Br4I2Na2Te [I4/m] | DFT-PBEsol | lowest optical phonon at the zone centre (negative if imaginary) -32.70 cm⁻¹
CdO4Sn3 [Amm2], (001)-plane biaxial strain: -1% | HSE06+D3(BJ) (remark: doubtful) | theoretical band gap 0.5 eV
Pt2Ru4TaW [I4/mmm] | SevenNet-l3i5 (machine-learned potential) (remark: without LO-TO splitting) | highest zone-center phonon 210 cm⁻¹
Sn2P2Te5 [P-3m1] | DFT (LDA) | volume 27 Å³ per atom
Al3As2P [I-4m2], 2 GPa | DFT-PBEsol | volume 22 Å³ per atom
A15 Mo3Pt [Pm-3n] | DFT (LDA) | formation energy -0.1 eV per atom
Pd4Se [P-421c] | hybrid DFT (HSE06) (remark: without LO-TO splitting) | highest zone-center phonon 224 cm⁻¹
Co2ScSi2 [I4/mmm] | hybrid DFT (HSE06) (remark: doubtful: it includes the strain energy of another functional's geometry) | formation energy -0.6 eV per atom
AlBInP3 [Cm], uniaxial strain ∥ [010]: +2.4% | DD-PBE0 | theoretical smallest direct gap 1.237 eV
BC8 Si, [001]–[110] shear strain: +1.8% | MACE-MPA-0 (machine-learned potential) | energy relative to the unstrained cell 0.987 meV/atom | shear stress 0.948 GPa
BaLa [P-3m1] | DFT-PBEsol (remark: without LO-TO splitting) | highest zone-center phonon 99 cm⁻¹
InPt2Sc [P63/mmc] | hybrid DFT (HSE06) | density of states within about 0.2 eV of the Fermi level 0.496 states/eV per atom